Simulation summary

## Co diffusing along the Rh(111)/TiN(111) CSL interface (Ti termination), matched at 16:13 surface cells, rotated by 13.9°, TiN strained by -0.4% and -0.4%
DFT (r2SCAN) results
remark: this method missed its lab check; an idealized interface
energy of the substitutional Co above the most stable state of Co there: 0.00 eV
energy of the pair of substitutional Co and a vacancy on Rh sites above the most stable state of Co there: 1.40 eV